Calculated properties

pyrochlore calcium pyroniobate, Te_Nb, on 1 of 8 sublattice sites; r2SCAN meta-GGA; total magnetization of the cell: 1 Bohr magnetons; largest local magnetic moment (spin contribution): 0.160 Bohr magnetons
HgAl2SeTe3 (P1), neutral Al vacancy (site 1 of 2), 35-atom cell; HLE16; total magnetization of the cell: 0.995 Bohr magnetons; largest local magnetic moment (spin contribution): 0.414 Bohr magnetons
AgZn2GaSe4 (Pm), Sn substituting for Ga, 1 in 4; DFT-LDA (remark: doubtful: the moment doesn't fit the electron count, so bands are partly filled on this k-mesh); total magnetization of the cell: 0.864 Bohr magnetons; largest local magnetic moment (spin contribution): 0.164 Bohr magnetons
Ti2PbCaO6 (Amm2), neutral Ti_Ca, 40 atoms/cell; r2SCAN meta-GGA (remark: doubtful: the moment doesn't fit the electron count, so bands are partly filled on this k-mesh); total magnetization of the cell: 1.333 Bohr magnetons; largest local magnetic moment (spin contribution): 0.974 Bohr magnetons
Rb2GeF6 (P63mc), neutral Ge vacancy, 36-atom cell; DFT (PBEsol) (remark: doubtful: the cell, or its vacuum, may be too small for this result); total magnetization of the cell: 4 Bohr magnetons; largest local magnetic moment (spin contribution): 0.802 Bohr magnetons
RuLaBa2O6 (P-1), S_O (site 1 of 3), on 1 of 24 sublattice sites; DFT (PBEsol) (remark: not the ground state); total magnetization of the cell: 12 Bohr magnetons; largest local magnetic moment (spin contribution): 1.632 Bohr magnetons
OsCoF6 (R-3), Zn_Co, on 1 of 4 sublattice sites; r2SCAN meta-GGA (remark: doubtful: two programs disagree under PBEsol); total magnetization of the cell: 17 Bohr magnetons
Ga3Co4Mn (R-3m), neutral v_Mn, 32 atoms/cell; r2SCAN meta-GGA (remark: doubtful); total magnetization of the cell: 22.55 Bohr magnetons
nickel manganite (Imma), neutral v_O (next to 3 Mn and 1 Ni), 28 atoms/cell; r2SCAN meta-GGA; total magnetization of the cell: 2 Bohr magnetons; largest local magnetic moment (spin contribution): 4.289 Bohr magnetons
scheelite-type BaMoO4 (I41/a), In substituting for Mo, 1 in 4; r2SCAN meta-GGA; total magnetization of the cell: 3 Bohr magnetons; largest local magnetic moment (spin contribution): 0.842 Bohr magnetons
Cs2BrClF2 (I4mm), neutral v_Cs (site 2 of 2), 30 atoms/cell; r2SCAN meta-GGA; total magnetization of the cell: 1 Bohr magnetons; largest local magnetic moment (spin contribution): 0.068 Bohr magnetons
AgLaFr2Br6 (Fm-3m), neutral La_i, 40 atoms/cell; r2SCAN meta-GGA; total magnetization of the cell: 1 Bohr magnetons; largest local magnetic moment (spin contribution): 0.331 Bohr magnetons
VTa2O6 (P42/mnm), Ga_V, on 1 of 4 sublattice sites; r2SCAN meta-GGA (remark: not the ground state; doubtful: the moment doesn't fit the electron count, so bands are partly filled on this k-mesh); total magnetization of the cell: 9.322 Bohr magnetons; largest local magnetic moment (spin contribution): 2.187 Bohr magnetons
orthorhombic calcium ferrate(IV), neutral H_i, 40 atoms/cell; HISS; total magnetization of the cell: 33 Bohr magnetons; largest local magnetic moment (spin contribution): 3.901 Bohr magnetons
iron disilicide (Cmce), Co_Fe (site 2 of 2), on 1 of 8 sublattice sites; DFT-LDA (remark: doubtful); total magnetization of the cell: 0.002 Bohr magnetons; largest local magnetic moment (spin contribution): 0.000 Bohr magnetons
Cd3BeS4 (P-43m), Sb_S, on 1 of 16 sublattice sites; N12; total magnetization of the cell: 1 Bohr magnetons; largest local magnetic moment (spin contribution): 0.196 Bohr magnetons